Calculated properties

## zincblende GaP (F-43m), O-for-P substitution (OP), ground-state configuration in each charge state
DFT-HSE06 results
remark: a charge isn't stable at this strain; not checked against measurements
transition level above the valence band top at -2% biaxial strain in the (001) plane in the most favourable orientation (0/-1): 1.118 eV
transition level above the valence band top at +2% biaxial strain in the (001) plane in the most favourable orientation (0/-1): 1.276 eV

## gas-phase dissociative electron attachment e⁻ + NEt2 → CH3CH2NCH2 + CH3⁻, parent molecule: diethylaminyl radical
B2GP-PLYP-D3(BJ)//ωB97X-D3(BJ) results
remark: not checked against measurements
thermochemical threshold energy at 0 K: 0.98 eV